monoclinic ZrO2 in P21/c, #14, Tc_Zr defect, overall spin moment 1 μB when the defect charge is -4, 0 μB when it is -5 | HISS (remark: one charge is never the lowest (negative U); such barriers missed their lab check, and real ones can be far lower) | classical barrier for electron capture at charge state -4 (configuration-coordinate diagram) 0.05 eV | non-radiative electron-capture barrier by Marcus theory, starting from charge state -4 0.05 eV
elementary step cyclo[CH2CH2CH2CH2CH2CH2CH2CH]* → cyclo[CH2CH2CH2CH2CH2CH2CHCH]* + H* on the Pt(111) surface | r2SCAN+rVV10//rev-vdW-DF2 (remark: the same calculation in rev-vdW-DF2 missed its lab check) | barrier height from the adsorbed reactant to the transition state 0.51 eV
amorphous In-Ga mixed oxide with a molar In-to-Ga ratio of 1:2, O atom (bonded to 3 Ga at 1.81 to 1.97 Å) (the lower in coupling of 2 such), no defects, quench #4 | HSE06 on r2SCAN geometries (remark: such values missed their lab check; a learned potential made the glass) | NQCC C_Q for ¹⁷O 5.50 MHz
amorphous In-Zn oxide (In:Zn = 1:3), Zn atom (with a share of the trapped electrons; neighbours O at 1.90 and 2.05 Å; nearest metal Zn at 2.45 Å; 1.75 Å from the defect) at an O vacancy (charge 0; the missing O was bonded to 1 In and 3 Zn; nearest metals Zn at 1.8 Å, Zn at 1.9 Å, In at 2.2 Å, Zn at 2.8 Å and Zn at 3.4 Å) | DFT (r2SCAN) (remark: a learned potential made the glass) | increase in s-electron count within the atomic sphere relative to the same atom without the defect 0.11
amorphous Ga-Zn mixed oxide with a molar Ga-to-Zn ratio of 2:1, O atom (bonded to 1 Ga and 3 Zn at 1.84 to 2.27 Å), no defects, quench #8 | HSE06 on r2SCAN geometries (remark: such values missed their lab check; a learned potential made the glass) | NQCC C_Q for ¹⁷O 2.79 MHz
C in Fd-3m, Ag on C's site, charge 0, spin 3/2, about Td symmetry, nucleus: C with 4 C at 1.54 to 1.56 Å, 2.96 Å from the atom with the most spin, mean of 12 alike | r2SCAN on HSE06 geometries (remark: in a test radical the isotropic part was over 25% off the all-electron value) | ¹³C Fermi contact term a 4.28 MHz | ¹³C anisotropic hyperfine parameter b (A∥ = a + 2b) -0.41 MHz
the reaction ScCp2Cl* + Si* → ScCp2* + SiCl* on Sc/Si-terminated ScSi(010) (axes c < a < b) | RPBE//rev-vdW-DF2 (remark: no saddle, and the path may rise further) | barrier along the proposed path, relative to the separately adsorbed reactants 2.49 eV
the reaction Al(CH3CH(CH2)CH3)2(iPr-amd)* → Al(CH3CH(CH2)CH3)2* + iPr-amd* on Al/Cu-terminated η2-CuAl(001) (axes b < c < a), iPr-amd: N,N'-diisopropylacetamidinate | rev-vdW-DF2 (remark: this method puts whole depositions too far uphill) | energy change of the surface reaction, each species adsorbed on its own -0.59 eV
SiH2I2* → SiHI2* + H* on the Si-terminated CoSi2(111) surface with 3.6 CO/nm² preadsorbed, periodic surface cell of 1.12 square nanometres | optB88-vdW//rev-vdW-DF2 (remark: not checked against measurements) | energy change of the surface reaction, each species adsorbed on its own -0.49 eV
HfN in Fm-3m, #225, free-standing (100) nanofilm (thickness 1.8 nm), number of atomic layers N = 8 | DFT (r2SCAN) | geometry-optimised interlayer separation (layers 1 and 2 from the top) 2.237 Å | geometry-optimised interlayer separation (layers 2 and 3 from the top) 2.258 Å | geometry-optimised interlayer separation (layers 3 and 4 from the top) 2.249 Å
α-cristobalite SiO2(101) with 4.9 single silanols per nm², reaction La-O-H* + SiH3(NiPr2) → La-O-SiH3* + HNiPr2 (next cycle's ligand exchange; following O-H* + LaCp3 → O-La(C5H5)2* + CpH and then O-La(C5H5)2* + H2O → O-La(C5H5)(OH)* + CpH and then O-La(C5H5)(OH)* + H2O → O-La(OH)2* + CpH; the grafted La is bonded to two O and two OH of the surface), 1.63 nm² cell | r2SCAN+rVV10 (remark: the reference surface relaxed to a lower form; the starting fragment isn't quite the equation's) | post-reaction bond distance R(Si-O) of the newly formed bond 1.66 Å
B1-phase ZnO with Na occupying 16.7% and Ga occupying 16.7% of cation sites, 0 GPa, Zn32Na8Ga8O48 quasirandom supercell, single configuration | DFT (r2SCAN) (remark: the same calculation in r2SCAN+rVV10 missed its lab check) | energy above the wurtzite phase 64.6 meV per formula unit
the reaction MoO2Br2* + SiH3* → MoO2Br* + SiH3Br* on Mo/Si-terminated tetragonal MoSi2(110) | r2SCAN+rVV10//rev-vdW-DF2 (remark: the same calculation in rev-vdW-DF2 missed its lab check; close to its periodic image, so may depend on the cell's size) | E_act vs. separately adsorbed reactants 0.83 eV
Si-H bond scission in SiH2(NH2)-H by HF2⁻ in aqueous solution, as a model of hydrogen-rich nitride or polysilazane, plus 3 explicit H2O, etchant conc. 1 M, proceeding associatively | LC-ωPBE-D3(BJ)/SMD//B3LYP-D4 (remark: this method missed its lab check) | relative Gibbs energy of the pre-reactive complex (25 °C, separated reactants as zero) 29.4 kJ mol⁻¹ | G_rel of the 1st TS (forming Si–F bond, 25 °C, zero at separated reactants) 39.6 kJ mol⁻¹ | free energy of intermediate 1 (adduct) at 25 °C with respect to the separated reactants -29.8 kJ mol⁻¹ | Gibbs free energy of TS2 (Si–F bond formation) relative to the separated reactants at 25 °C 10.6 kJ mol⁻¹ | Gibbs energy ΔG of the 2nd intermediate (addition complex) relative to the infinitely separated reactants at 25 °C -7.9 kJ mol⁻¹ | Gibbs free energy of TS3 (Si-H bond cleavage) relative to the separated reactants at 25 °C 44.0 kJ mol⁻¹
hydroxylated (0001) surface of wurtzite ZnO with 5.6 bridging OH groups per nm², Sn atom (in C7H19N2Sn; bonded to 2 N and C, and to 2 O of the surface) of the adsorbed product of the step O-H* + Sn(iPr)(NMe2)3 → O-Sn(iPr)(NMe2)2* + HNMe2, adsorbate coverage of 0.92 per nm² | HSE06 ΔSCF on r2SCAN+rVV10 geometries (remark: not checked against measurements; the slab has an unscreened polarization field; the product may have lower forms) | core-level Sn 3d5/2 binding-energy shift (relative to Sn bonded to 3 N and C in gaseous Sn(iPr)(NMe2)3) -1.78 eV
amorphous In-Ga mixed oxide with a molar In-to-Ga ratio of 3:1, Ga atom (bonded to 4 O and 1 H; to 4 O without the defect; 2.09 Å from the defect) at interstitial H (charge -1; as H on metal; nearest metals In at 1.8 Å, Ga at 2.1 Å, In at 2.7 Å, In at 2.9 Å and In at 3.3 Å) | DFT (r2SCAN) (remark: such values missed their lab check; a learned potential made the glass; usually not the lowest form at this charge) | ⁷¹Ga QCC (C_Q) 16.1 MHz | η (EFG) 0.38
α-In2Se3-structured Ga2S3 single layer, at -2% biaxial strain, in a form with sixfold metals and the middle anion off-centre, on the polar form's lattice | DFT-LDA (remark: not checked against measurements) | energy relative to the polar phase 92.71 meV per 5-atom cell
interstitial C atom close to the interface between SiO2 and 4H-SiC(11-20), depth 0.7 Å in amorphous SiO2 measured from interface 2, bonds to 1 C and 1 O in the +2 charge state and to 1 O and 2 Si in the -2 state | DFT (r2SCAN) (remark: one site in one model; includes a wider rearrangement of the stack; the same calculation in HSE06 missed its lab check) | +2/0 CTL referenced to the 4H-SiC VBM 0.64 eV
Sb2Te3, knocked-on antimony atom, tetradymite, 6 Te neighbours, 140 atoms, 0 K, r2SCAN+rVV10 lattice, kick ~3° from a bond line, directed toward the bonded atom, 3° off the nearest bond, θ = 54° from c, impact parameter 0.1 Å at the Te atom 3.0 Å downstream, one simulation after a 14.3 eV kick | HSE06 on r2SCAN geometries (remark: not checked against measurements) | stored energy E_stored of the displacement damage after structural relaxation 2.78 eV
the gas-phase protolysis MoOF4 + (CH3)2NNH2 → MoO(CH3N(CH3)NH)F3 + HF | ωB97X-D3(BJ) | R_Mo–F (reacting bond in reactant 1) 1.84 Å | Mayer bond order of the reacting Mo-F bond in the first reactant 0.90 | Hirshfeld stockholder charge of the first reactant's molybdenum atom 1.13 e | internuclear distance of the reacting H–N bond in the second reactant 1.01 Å | Mayer bond order (MBO) of the reactive H–N bond in the second reactant 0.99
prereaction complex for gas-phase formation of Pt(PH2)F5 and HF from PtF6 and PH3 by protonolysis, triplet multiplicity | ωB97X-D3(BJ) | hydrogen–fluorine distance for the bond that the reaction forms 2.43 Å | Mayer bond index of the H-F bond that the reaction creates 0.00
interstitial O near the interfaces of Hf0.5Zr0.5O2 on an interfacial SiO2 layer on Si(001), 4.6 Å into the amorphous Hf0.5Zr0.5O2 from interface 3, the second interface of SiO2 with Hf0.5Zr0.5O2, bonded to 1 Hf + 2 Zr at charge -2, Fermi level at the VBM of Si, against O2 molecules | DFT (r2SCAN) (remark: one site in one model; not converged with the cell's size; not checked against measurements) | defect formation energy in charge state -2 -3.48 eV
reaction Rh(MeCp)* + H* → Rh* + MeCpH* on Rh(100), MeCpH: 1-methylcyclopentadiene | optB88-vdW//rev-vdW-DF2 (remark: this method puts whole depositions too far uphill; a ligand is bound by another atom than usual; an adsorbate's ring lies on the surface, and has nearly left its metal) | energy change of the surface reaction, each species adsorbed on its own 0.50 eV
perovskite (BaTiO3)_8 cell with 1 H inserted interstitially and In occupying 1 of the Ti positions, minimum-energy configuration among those sampled, fully optimized, P1 symmetry, a ≤ b ≤ c in pseudocubic notation | DFT (PBEsol) (remark: not checked against measurements) | length of lattice vector a 3.995 Å | b 4.031 Å | cell parameter along the c axis 4.081 Å | volume per formula unit 65.71 Å3 | average bond angle at anions shared by neighboring octahedra 172.4 ° | maximum absolute deviation of the lattice angles α, β, γ from 90° 0.4 °